First-principles data

Ge(100)-(2×1) with each dimer capped by two Cl, one per atom, plus 12.5 adsorbed O per nm², 1.28 nm² slab cell | r2SCAN+rVV10 (remark: a rebuilt layer, which a real surface needn't reach; from a provisional projection) | mean ICOHP of the intact back bonds to Ge before the modification (surface Ge bonded to 2 O of the added atoms): -5.11 eV | mean ICOHP of the intact back bonds to Ge after the modification (surface Ge bonded to 2 O of the added atoms): -5.40 eV
H adatom on the Ru(10-15) surface with an initial B areal density of 23.6 nm⁻², slab cell with a surface area of 1.35 nm² | rev-vdW-DF2 (remark: the search may have missed a lower arrangement of the layer) | shortest bond from adsorbate H to surface B: 1.20 Å
a single Zn adatom on bare TiC(100) | r2SCAN+rVV10 (remark: this method missed its lab check on metal adatoms) | adsorption energy from the free atom (negative if bound): -0.424 eV
wurtzite CdS, Ca(Cd) | DD-RSH-CAM (remark: a charge may not be stable) | transition level above valence band (+2/0): 0.04 eV | transition level below conduction band (+2/0): 2.77 eV
interstitial hydrogen near the interface between Si2N2O and Si(001), on the a-Si2N2O side, 0.8 Å from interface 1, bonds to Si: 1 at charge +1, 1 at charge -1 | HISS (remark: one site in one model; includes a wider rearrangement of the stack; the same calculation in HSE06 missed its lab check) | transition level above valence band of Si (+1/0): 0.83 eV | transition level above valence band of Si (0/-1): 1.11 eV
elementary step HCOOH* → COOH* + H* on (CH3)3CN-covered Mo(110) with 1.7 preadsorbed (CH3)3CN per nm², slab cell with a surface area of 1.75 nm² | optB88-vdW//rev-vdW-DF2 (remark: the same calculation in rev-vdW-DF2 missed its lab check on clean surfaces' barriers; the clean surface's cell may differ in width) | energy of the transition state less that on the clean surface, both relative to the gas: -0.12 eV
bare (0001)-oriented titanium surface, surface Ti atom (bonded to 9 Ti, and to Cl of the adsorbate; level with the adsorbate-free surface's top heavy atom; one of 5 alike) beside the adsorbed product of the step WCl5 → WCl4* + Cl*, coverage = 0.84/nm2 | r2SCAN ΔSCF on r2SCAN+rVV10 geometries (remark: its lab check passed, but had no case like this; the product may have lower forms) | core-level Ti 2p3/2 binding energy (from the Fermi level, calibrated to one measured line): 453.75 eV | core-level Ti 2p3/2 binding-energy shift (relative to the substrate's own line): 0.02 eV | initial-state part of the Ti 2p3/2 shift (relative to the substrate's own line): 0.15 eV | final-state (screening) part of the Ti 2p3/2 shift (relative to the substrate's own line): -0.13 eV
bare WO3(001) in the monoclinic phase, reaction H2 → H* + H* (dissociative adsorption), in-plane supercell area 1.08 nm² | transition-state theory on rev-vdW-DF2//r2SCAN+rVV10 (remark: r2SCAN+rVV10 missed its lab check on barriers) | log10 of the rate of crossing the barrier in s⁻¹ (from the gas at 1 Torr, per free site, 100 °C): -9.3 | log10 of the rate of crossing the barrier in s⁻¹ (from the gas at 1 Torr, per free site, 200 °C): -6.7 | log10 of the rate of crossing the barrier in s⁻¹ (from the gas at 1 Torr, per free site, 300 °C): -5.0 | log10 of the rate of crossing the barrier in s⁻¹ (from the gas at 1 Torr, per free site, 400 °C): -3.8
chlorinated monoclinic HfO2(-111) bearing 2.3 terminal Cl/nm² and 6.9 μ-Cl/nm², one impact of a neutral 50 eV Ar atom, incident along the surface normal, on a trajectory passing 0.48 Å from the Cl atom 1.1 Å above the top and 1.72 Å from the Hf atom 0.6 Å below the top, substrate at 0 K, at the moment of maximum force on the projectile | DFT (r2SCAN) (remark: not checked against measurements; one trajectory, not a mean) | potential energy (relative to the slab at rest and the projectile far away): 22.08 eV
non-crystalline In–Ga–Zn oxide with [In]:[Ga]:[Zn] = 2:1:2, In atom (bonded to 6 O at 2.14 to 2.29 Å), undefected host, quenched structure no. 7 | DFT (r2SCAN) (remark: such values missed their lab check, which had only other elements; a learned potential made the glass) | quadrupole coupling C_Q of ¹¹⁵In: 96 MHz | field-gradient asymmetry η: 0.44
gaseous AlCl3(AsH3), name: (arsine)trichloroaluminium | binary-encounter-Bethe (BEB) theory on G0W0 levels//ωB97X-D3(BJ) (remark: not checked against measurements) | total electron-impact ionization cross section at 100 eV: 17.0 Å² | total electron-impact ionization cross section at 200 eV: 12.8 Å² | total electron-impact ionization cross section at 500 eV: 7.16 Å² | total electron-impact ionization cross section at 1000 eV: 4.26 Å²
the reaction CH3CH(CH3)O* → CH3C(CH3)O* + H* on Si/Ti-terminated C54-TiSi2(131) (axes a < b < c) | rev-vdW-DF2 | C-H distance in the transition state (breaking bond): 1.90 Å | magnitude of the transition state's imaginary frequency (rigid slab): 242 cm-1 | net Bader charge on the adsorbate in the transition state: -0.76 e | zero-point correction to the forward barrier: -0.18 eV
a-InGaO (In:Ga = 1:2), In atom (bonded to 5 O; 2.94 Å from the defect) at an O vacancy (charge +2; the missing O was bonded to 2 In and 1 Ga; nearest metals In at 2.1 Å, Ga at 2.2 Å, In at 2.5 Å, In at 2.9 Å and In at 3.1 Å) | DFT (r2SCAN) (remark: not checked against measurements; a learned potential made the glass; includes a lasting rearrangement of the glass; without the cell's charged background, about 0.2 eV higher per unit of positive charge; with the core hole its sign may differ) | initial-state In 1s binding-energy shift (relative to its element's mean in the defect-free film): -0.16 eV | initial-state In 1s binding-energy shift (relative to the same atom without the defect): -0.03 eV
gaseous Ta(CH3O)4(NH2) | ωB97X-D3(BJ) | dipole moment: 1.56 D
single sodium adatom on the silicon (100)-(2×1) surface with one chlorine atom bonded to every dimer atom | r2SCAN+rVV10 (remark: may depend on the cell and k-mesh) | distance to the nearest Cl atom (at its lowest site): 2.74 Å | height above the clean surface's outermost atom (at its lowest site): -0.06 Å | Bader charge (at its lowest site): 0.90 e | magnitude of its Hirshfeld spin moment (at its lowest site): 0.00 μB
clean GaN(11-20), neutral Sb atom on N's site, 1.14 nm² cell | RPBE//r2SCAN+rVV10 (remark: r2SCAN+rVV10 missed its lab check) | segregation energy from the fifth atomic layer to the top atomic layer (negative if favourable): -6.01 eV | segregation energy from the fifth atomic layer to the fourth atomic layer (negative if favourable): -0.12 eV